DFT results

- Sn3Pb5Se7Te (Pm): rev-vdW-DF2 (remark: doubtful: the gap is so narrow that the bands may be inverted) electron effective mass m* 0.17 m_e
- alpha-Ga4GeO8, +2.25% [010]/[001] shear strain: DFT-LDA electron effective mass m* 0.26 m_e
- Bi2FeAlO6 (R-3), +2% biaxial strain parallel to (0001), zero out-of-plane strain: GGA-PBEsol (remark: doubtful) electron effective mass m* 2.18 m_e
- PZO (P4mm), +2.4% (100) biaxial strain: GGA-PBEsol electron effective mass m* 0.34 m_e
- KLaSn2O6 (P4/mmm): DFT-LDA electron effective mass m* 0.23 m_e
- Sn2ZrS5Se (P3m1), on the lattice of Sn2PtS5Se: rev-vdW-DF2 electron effective mass m* 0.61 m_e
- Y2GeSiO7 (Cm), +1.5% uniaxial deformation along [001]: vdW-DF-cx electron effective mass m* 0.48 m_e
- Ba3HfTi2O9 (P4mm), -2% uniaxial deformation along [001]: GGA-PBE electron effective mass m* 0.68 m_e